HSE06 ΔSCF on r²SCAN+rVV10 geometries predicts that a surface O atom (bonded to H and 2 Al, and to Zr of the adsorbate; level with the adsorbate-free surface's top heavy atom) beside the adsorbed product of the step O-H* + O-Zr(NMe2)3* → (O)2Zr(NMe2)2* + HNMe2 (earlier: Zr(NMe2)4 binds at O-H and loses NMe2 as HNMe2) on hydroxylated (0001) surface of α-Al2O3 with a bridging OH density of 15.3 nm⁻² (adsorbed at an areal density of 0.73/nm²) (remark: its lab check passed, but had no case like this; the product may have lower forms) has an EB(O 1s) (adsorbate-free surface E_vac = 0, calibrated to one experimental line) of 536.16 eV and an O 1s core-level shift with respect to the substrate line of 2.00 eV.
PBEsol ΔSCF on r²SCAN+rVV10 geometries gives an O atom (in a molecule with no bond to the surface; bonded to H and C; donating an H bond to O) of intact adsorbed acetylacetone (enol) on α-cristobalite SiO2(101) with 2.4 OSiMe3 and 2.4 OH per nm² (coverage 0.61 per nm²) (remark: its lab check passed, but had no case like this; one of several forms of this termination; at best metastable, as a reacted form is lower) an EB(O 1s) (adsorbate-free surface E_vac = 0, calibrated to one experimental line) of 538.46 eV and an O 1s core-level shift with respect to the substrate line of 1.24 eV.
HSE06 ΔSCF on r²SCAN+rVV10 geometries gives an O atom (in C9H17HfN2O3; bonded to O and C; one of 2 alike) of the adsorbed product of the step O-Hf(C5H5)(NMe2)2* + O3 → O-Hf(NMe2)2(C5H5O3)* (earlier: HfCp(NMe2)3 binds at O-H and loses NMe2 as HNMe2) on hydroxylated monoclinic HfO2(-111), with 2.3 terminal OH and 2.3 bridging OH per nm² (coverage 0.76 per nm²) (remark: its lab check passed, but had no case like this; the product may have lower forms; less sure, as electrons probably drifted into a level that the hole pulls down) an EB(O 1s) (adsorbate-free surface E_vac = 0, calibrated to one experimental line) of 538.55 eV and an O 1s core-level shift with respect to the substrate line of 3.35 eV.
r²SCAN ΔSCF on r²SCAN+rVV10 geometries gives a surface O atom (bonded to 3 Ru; level with the surface's top heavy atom; one of 4 alike) of O-precovered Ru(0001) (0.25 ML, hcp sites, 2×2) an O 1s core-electron binding energy (CEBE) from EF on a scale anchored to one measured line of 530.12 eV.
HSE06 ΔSCF on r²SCAN+rVV10 geometries gives a surface O atom (bonded to Ga, and to Si of the adsorbate; 0.5 Å above the adsorbate-free surface's top heavy atom) beside reacted SiH2Cl2 (split into ClH2Si (on O and Zn) and Cl (on Ga)) on clean a-InGaZnO4 slab (adsorbed at an areal density of 0.86/nm²) (remark: its lab check passed, but had no case like this; one small patch, and a learned potential made the glass; other products may be lower) an EB(O 1s) (adsorbate-free surface E_vac = 0, calibrated to one experimental line) of 537.31 eV and an O 1s core-level shift with respect to the substrate line of 1.26 eV.
HSE06 ΔSCF on r²SCAN+rVV10 geometries gives a surface O atom (bonded to 2 Zr, and to Si of the adsorbate; 0.2 Å above the adsorbate-free surface's top heavy atom) beside the adsorbed product of the step SiMe3(NMe2) → SiMe3* + NMe2* on bare, unpassivated (-111) surface of the monoclinic polymorph of ZrO2 (adsorbed at an areal density of 0.75/nm²) (remark: its lab check passed, but had no case like this; the product may have lower forms) an EB(O 1s) (adsorbate-free surface E_vac = 0, calibrated to one experimental line) of 535.87 eV and an O 1s core-level shift with respect to the substrate line of 0.70 eV.